We ran r²SCAN on the (001) surface of CaCoNiSi2 in I-4m2 (ending in half a plane of Ca over Si) and found that its surface energy γ is 1.42 J/m^2. When a (010) slab of orthorhombic BiMg$_2$O$_2$(PO$_4$) in Cmcm, No. 63 (terminated by a half-occupied layer of O, with BiMg$_2$ beneath) is calculated with r²SCAN, the surface energy γ is 1.25 J/m^2. We ran r2SCAN+rVV10 on a triclinic C$_{12}$H$_{12}$Br$_3$N$_2$Sb($\bar{1}$11) slab in P$\bar{1}$, No. 2 (terminated by H (out of CH$_2$), with H, a half-occupied layer of H, a half-occupied layer of H, CH (out of CH$_2$) and C beneath) and found that its surface energy γ is 0.13 J/m^2. We ran r²SCAN on the (100) surface of CaGaN in P4/nmm (ending in half a plane of CaGaN over CaGaN) and found that its surface energy γ is 1.00 J/m^2. We ran r²SCAN on a trigonal Ba$_5$Cr$_5$O$_{14}$(10$\bar{1}$0) slab in P$\bar{3}$m1, No. 164 (terminated by O (out of Ba$_2$CrO$_2$), with Ba$_2$CrO (out of Ba$_2$CrO$_2$) and O beneath) and found that its surface energy γ is 0.88 J/m^2. When a monoclinic HfAu$_4$In(001) slab in C2/m, No. 12 (terminated by a half-occupied layer of In, with Au beneath) is calculated with r²SCAN, the surface energy γ is 0.90 J/m^2. We ran r2SCAN+U on the (011) surface of FeVO4 in Cmcm (ending in 3 O over O) and found that its surface energy γ is 0.59 J/m^2. When the (110) surface of zinc-blende CdS in F-43m (ending in CdS over CdS) is calculated with r²SCAN, the surface energy γ is 0.46 J/m^2. When a tetragonal Pt$_8$In$_2$As(001) slab in P4/mmm, No. 123 (terminated by a half-occupied layer of As, with 2 Pt beneath) is calculated with r²SCAN, the surface energy γ is 1.20 J/m^2. When an orthorhombic Y$_2$PtS(021) slab in Cmcm, No. 63 (YS-terminated, with Pt beneath) is calculated with r²SCAN, the surface energy γ is 1.37 J/m^2. When the (001) surface of Bi2Te3 in C2/m (ending in 2 Te over Bi) is calculated with r2SCAN+rVV10, the surface energy γ is 0.16 J/m^2. We ran r2SCAN+rVV10 on a 2H-stannic sulfide(0001) slab in P$\bar{3}$m1, No. 164 (S-terminated, with Sn beneath) and found that its surface energy γ is 0.14 J/m^2.